Compound  Symmetry  Theory  Result
RuRh5B4  C2/m  r2SCAN  shear modulus 104 GPa; Young's modulus 276 GPa; Poisson ratio 0.32; density 9.86 g/cm³; hydrostatic bulk modulus 259 GPa; universal anisotropy index 0.60
Na2CuMnO4  P2/m  r2SCAN+U  volume 11.0 Å³ per atom